Computed values

Mg3WN4 in Pmn21, No. 31 by DFT (r2SCAN) -> calculated Eg 4.12 eV